Calculated properties

Formula & Space group & System & Method & Remark & Result \\
\hline
Si(100)-(2×1), with one H on each dimer atom, then modified (added HCl: 5.1 per nm²) & - & recoil ejection of SiH3 from the surface, kick along the outward normal to the group SiH3 as a whole, which has 1 Si-Si bond to the surface and whose Si lies 2.39 Å below the highest atom, 1.18 nm² cell at 0 K & r2SCAN & - & length of its Si-Si bond to the surface (before the kick) 2.35 Å; average intra-group Si-H bond length before the kick 1.48 angstrom; net charge of the group from Bader analysis before the impulse 0.10 e \\
six-coordinate site of α-AlF3(01-12) & - & reaction AlBr3* → Al vacancy + AlBr3(g) at a top Al atom (originally bonded to 6 F), A = 1.92 nm² per surface cell & r2SCAN+rVV10 & not checked against measurements; a state may be metastable & energy change on desorption of the etch product 3.24 eV \\
non-crystalline In–Ga–Zn oxide with [In]:[Ga]:[Zn] = 1:2:1 & - & O atom (bonded to 3 Ga; 3.88 Å from the defect) at an O vacancy holding two H (charge +2; as one H on metal and a hydroxyl; the missing O was bonded to 2 In, 1 Ga and 1 Zn; nearest metals Zn at 2.0 Å, In at 2.2 Å, In at 2.3 Å, Ga at 2.5 Å and In at 3.4 Å) & HSE06 on r2SCAN geometries & such values missed their lab check; a learned potential made the glass & ¹⁷O quadrupolar coupling constant C_Q 4.50 MHz \\
post-reaction complex for the gas-phase ligand metathesis Sn(C2H5)Cl3 + Zn(C2H5)2 → Sn(C2H5)2Cl2 + Zn(C2H5)Cl & - & total electron spin 0 & ωB97X-D3(BJ) & - & distance between the Sn and Cl atoms whose bond is broken in the reaction 2.99 angstrom; MBO(Sn–Cl) for the bond broken during the reaction 0.22; distance between the Zn and C atoms whose bond is broken in the reaction 3.93 angstrom; MBO(Zn–C) for the bond broken during the reaction 0.00; d(Sn–C) for the bond formed by the reaction 2.12 angstrom; Sn-C MBO (bond formed on reaction) 1.04 \\
bare (100) face of MgO & - & surface O atom (bonded to 2 Mg, and to Ti of the adsorbate; 0.7 Å above the adsorbate-free surface's top heavy atom) beside the adsorbed product of the step TiCl4 → TiCl3* + Cl*, coverage = 0.71/nm2 & r2SCAN+rVV10 & the product may have lower forms & shortest O-Mg bond distance 2.05 angstrom; maximum O–Mg bond length 2.09 angstrom; O–Ti(ads) bond length 1.89 angstrom \\
amorphous CaMgSi2O6 & - & reaction Ca-O + H2 → Ca-H + H-O of one molecule with one Ca-O bond, mean over 3 typical bonds & r2SCAN on r2SCAN+rVV10 geometries & barely checked against measurements; a learned potential made the glass; probably about 0.2 eV too low, to judge by coupled cluster on molecules; the search is unsure in glasses with a metal; many such bonds gave no path; at some sites the attacked bond doesn't fully break; at some sites it includes a lasting rearrangement of the glass & ETS (vs. free gas + empty glass) 2.56 eV \\
aqueous SiH(OH)2-H + F⁻ reaction (Si–H scission) & - & 3 added explicit waters, c(etchant) = 1 mol/L, along the associative path & ωB97M-V/SMD//B3LYP-D4 & this method missed its lab check; in ωB97M-V/SMD it lies below a neighboring minimum, so is no barrier from that side & Gibbs free energy of TS3 (H transfer) relative to the separated reactants at 25 °C 47.7 kJ mol⁻¹ \\
the reaction MoO2I2* + H* → MoO2I* + HI* on Mo(111) & - & - & rev-vdW-DF2 & this method puts whole depositions too far uphill; a bond is so stretched that an adsorbate may be little more than its pieces; a pose with a barely broken bond is lower & reaction energy with each species adsorbed separately 2.28 eV \\
bond-breaking step O3* → O2* + O* on oxygen-precovered iridium (211), 9.1 O nm⁻² & - & lateral cell area: 1.09 nm² & r2SCAN+rVV10//rev-vdW-DF2 & not checked against measurements; the layer rearranges into a higher form than its reference, and a lower one may exist; an adsorbed state may be short-lived; it may split as it lands; the layer has a lower arrangement that the search missed; the search may have missed a lower arrangement of the layer & reaction energy with each species adsorbed separately -2.68 eV \\
α-quartz SiO2 & P3221 & Al on Si's site next to Ga on Si's site, charge -1, spin 1/2, about C1 symmetry, nucleus: Ga with 4 O at 1.78 to 1.90 Å, part of the defect, 1.9 Å from the atom with the most spin & HSE06 & the isotropic part lacks core polarization & ⁶⁹Ga principal hyperfine coupling constant (smallest in magnitude) -74.1 MHz; middle principal value of A(⁶⁹Ga) by magnitude -78.4 MHz; ⁶⁹Ga principal hyperfine coupling constant (largest in magnitude) -80.2 MHz \\
zinc-blende GaP & - & Ga-site Au, charge +1, spin 3/2, about Td symmetry, nucleus: Ga with 4 P at 2.36 Å, 7.7 Å from the atom with the most spin, mean of 12 alike & DD-PBE0 on HSE06 geometries & the ground state is unsure & local spin population from Voronoi analysis 0.005 electrons \\
pristine Ti(0001) & - & Hf atom (in Cl2Hf; bonded to 2 Cl, and to 5 Ti of the surface) of reacted HfCl4 (split into Cl2Hf (on Ti) and 2 × Cl (on Ti)), coverage = 0.84/nm2 & PBEsol ΔSCF on r2SCAN+rVV10 geometries & not checked against measurements; other products may be lower; less sure for a transition metal in a compound & Hf 4f7/2 BE shift from Hf with 4 bonded Cl neighbors in HfCl4 vapor (WF of the adsorbate-free surface added) -4.72 eV \\
monoclinic HfO2 & P21/c & W–vacancy defect pair (W_Hf–V_O), charge -2, spin 1, on the O site with 3 Hf at a mean 2.08 Å, about C1 symmetry, nucleus: W with 4 O at 2.06 to 2.18 Å and 2 Hf at 2.75 to 2.77 Å, part of the defect and with the most spin & PBEsol on HSE06 geometries & transition-metal guests' couplings missed their lab check; the ground state is unsure; much of the isotropic part may be the PAW potential's error; the PAW potential made test molecules' isotropic parts too large; the orbital term is left out, and may be large; the isotropic part lacks core polarization & A_iso(¹⁸³W) -36.4 MHz \\
interstitial oxygen in amorphous gallium zinc oxide (Ga:Zn = 1:2) & - & site average & HSE06 & a learned potential made the glass; not checked against measurements; it may sooner change its charge at some sites; a lower hop is often missed & lowest single-hop barrier (charge -2, the spare oxide ion moves on) 0.84 eV \\
amorphous Si3N4 with 4.3 NH2 and 4.3 NH per nm² & - & band of the wag of NH2 bonded to Si (one mode per cell) at the reacting site before the step N-H* + HfCl4 → N-HfCl3* + HCl, 1.2 nm² cell & PBEsol & not checked against measurements; one small patch, and a learned potential made the glass; rough, from few k-points & infrared band strength per cell, summed over the two in-plane axes 170 km/mol \\
single CuInP2S6-type layer of CuScP2Se6 & - & uniform polarization reversal at fixed lattice, starting with the dipole pointing up, s is the path length over all atoms & r2SCAN+rVV10 & not checked against measurements & E − E_start at s = 0.28 Å 13.8 meV per 10-atom cell; E − E_start at s = 0.63 Å 36.7 meV per 10-atom cell; E − E_start at s = 0.92 Å 17.6 meV per 10-atom cell; E − E_start at s = 1.3 Å -28.7 meV per 10-atom cell; E − E_start at s = 1.68 Å -36.3 meV per 10-atom cell \\
F interstitial in low-density amorphous InGaZnO4 (4.75 g/cm³) & - & - & HISS & a learned potential made the glass; not checked against measurements; a lower hop is often missed; one hop doesn't show how mobile it is & site-to-site standard deviation of the lowest single-hop migration barrier of F in charge state -1 0.50 eV \\
WC & P-6m2 & Pt diffusion via vacancies, substitutional on the C site, paired with a C vacancy, chemical potentials limited by the elemental phases or spontaneous vacancy formation, competing compounds neglected & PBEsol on r2SCAN geometries & the same calculation in r2SCAN missed its lab check; an upper bound; diffusion in real samples may be far faster & Q with thermal equilibrium vacancies (W-rich limit) 4.96 eV; Q with thermal equilibrium vacancies (C-rich limit) 5.45 eV \\
wet chemical oxidation of the Si-Si bond in silicon (cluster model SiH2(OH)-SiH3) by aqueous ClO⁻ & - & single-step oxidation in 1 M etchant, 3 extra water molecules treated explicitly & LC-ωPBE-D3(BJ)/SMD//B3LYP-D4 & this method missed its lab check; only the oxidant's O transfer was searched, and its Cl transfer may be much faster & Gibbs energy of activation at 25 °C taken as the largest increase from the reactants or any preceding minimum 44.1 kJ mol⁻¹; log10 of the pseudo-first-order Eyring rate constant per bond in s⁻¹ at 25 °C and 1 mol/L etchant 5.1 \\
4H-SiC & P63mc & C-site K, 4H, C(h) site, charge state +1, 2 unpaired electrons & HSE06 (partly with r2SCAN force constants) + T-matrix & not checked against measurements; the defect's scattering is probably a little low; a charged defect's resonance can depend on the cell's size; leaves out scattering by the defect's spin or reorientation; from a small supercell, whose images affect the defect strongly & lowest resonant phonon-scattering frequency, sharp or broad, from the scattering phase shifts 3.9 THz \\
Re & P63/mmc & self-supporting film (orientation (0001), thickness 2.9 nm), 13-layer slab at 300 K, current in the [11-20] direction & r2SCAN & not checked against measurements; a lower magnetic state may have been missed & G_ball/W (ΔEF = -0.2 eV) 45.6 G₀/nm; G_ball/W (ΔEF = -0.1 eV) 42.3 G₀/nm; G_ball/W (ΔEF = +0.1 eV) 38.6 G₀/nm; G_ball/W (ΔEF = +0.2 eV) 37.8 G₀/nm \\
second intermediate in the cleavage of the Ge–Si bond of the SiGe cluster model GeH(OH)2-SiH3 by NH2O⁻ in aqueous solution & - & 3 further explicit waters, etchant at 1 mol/L, associative path; at this point: with the bond broken and a new group on the center & ωB97M-V/SMD//B3LYP-D4 & - & IAO charge on the central Ge atom 1.49 e; IAO partial charge of the leaving silicon atom -0.28 e \\
Ga-for-Sn substitution in suspended single-layer SnSe with puckered (phosphorene-like) structure & - & - & rev-vdW-DF2 & a lower bound, as the guest's own compounds aren't counted; not checked against measurements & neutral defect formation energy under Sn-rich conditions, with μ_Ga referenced to solid Ga 0.54 eV; neutral defect formation energy under Se-rich conditions, with μ_Ga referenced to solid Ga -0.14 eV \\
Cu & Fm-3m & randomly placed Ti atoms on Cu sites, 12.0 per 100 lattice sites & LDA on PBEsol geometries & - & Fermi-level DOS per atom 0.53 states/(eV atom) \\
the aqueous cleavage of the Si-N bond of Si(OH)3-NHSiH3 (a cluster model of silicon nitride) by H3PO4 & - & 4 further explicit waters, etchant at 1 mol/L, associative path & PBE0-D3(BJ)/SMD//B3LYP-D4 & this method missed its lab check & Gibbs free energy of the reactant complex relative to the separated reactants at 25 °C 16.0 kJ mol⁻¹; G(TS1) − G(separated reactants) for Si–O formation at 25 °C 39.7 kJ mol⁻¹; Gibbs energy of the addition intermediate at 25 °C measured from the isolated reactants 7.0 kJ mol⁻¹; G(TS2) − G(separated reactants) for the Si–N bond-breaking step at 25 °C 20.6 kJ mol⁻¹; relative free energy of the product complex (PC) at 25 °C, with the sum of the isolated reactants set to zero -40.1 kJ mol⁻¹ \\
reaction Ni(CH2CHCH)(Cp)* → Ni(Cp)* + CH2CHCH* on Al-terminated Ni2Al3(10-11) & - & - & r2SCAN+rVV10//rev-vdW-DF2 & the same calculation in rev-vdW-DF2 missed its lab check & intrinsic activation energy of the surface step, from the adsorbed reactant 0.13 eV \\
Pd2Al3 & P-3m1 & self-supporting film (orientation (0001), thickness 1.03 nm), slab of 10 atomic planes cleaved to leave Al 1.02 Å above the underlying Pd plane on each face, conduction along [1-100] at 300 K & PBEsol on rescaled r2SCAN geometries & not checked against measurements & G_ball/W (ΔEF = -0.2 eV) 8.02 G₀/nm; G_ball/W (ΔEF = -0.1 eV) 7.06 G₀/nm; G_ball/W (ΔEF = +0.1 eV) 7.07 G₀/nm; G_ball/W (ΔEF = +0.2 eV) 7.08 G₀/nm \\
rearranged form of fluorinated rutile TiO2(110), with terminal F and bridging F, after replacing 3.5 O per nm² by 2 F each & - & reaction O(surface) + 2 HF(g) → 2 F(surface) + H2O(g), 1.15 nm² cell & rev-vdW-DF2//r2SCAN+rVV10 & not checked against measurements; a rebuilt layer, which a real surface needn't reach; sensitive to the slab's thickness & mean reaction energy between zero coverage and this coverage -0.93 eV; mean energy of reaction for raising the coverage from 2.6 per nm² to this value -0.77 eV \\
pristine W(110) & - & O atom (in C11H10Co2O5; bonded to C, and to W of the surface; one of 2 alike) of the adsorbed product of the step CCTBA → CO* + C11H10Co2O5* (CCTBA dissociates at its Co-C bond), coverage = 0.88/nm2 & RPBE ΔSCF on r2SCAN+rVV10 geometries & its lab check passed, but had no case like this; the product may have lower forms & O 1s binding energy (referenced to the Fermi level, calibrated to one measured line) 530.82 eV \\
Sn in place of one Si atom 2.6 Å below the Si/Ti-terminated Ti5Si3(0001) surface & - & - & r2SCAN+rVV10 on rescaled rev-vdW-DF2 geometries & the same calculation in rev-vdW-DF2 missed its lab check on pure metals; the slab may have a lower magnetic state & substitutional energy of Sn at the Si site (reference states: crystalline α-Sn and Si) 1.45 eV; energy of segregation from the corresponding site 5.1 Å deep to this site (negative if favorable) -0.04 eV \\
Ta & Im-3m & La diffusion via vacancies, on the Ta sublattice, in a pair with one Ta vacancy & RPBE on r2SCAN geometries & not checked against measurements & barrier to long-range 3D migration 1.43 eV; highest saddle-point energy for solute jumps, relative to the most stable solute–vacancy pair 1.43 eV; binding energy of the solute–vacancy pair (positive values mean binding) 1.39 eV \\
Ti2AlC & P63/mmc & F interstitial migration & r2SCAN & not checked against measurements & diffusion barrier in the (001) plane without zero-point correction 0.94 eV; energy barrier to diffusion parallel to the (001) plane including zero-point vibrational energy 0.94 eV \\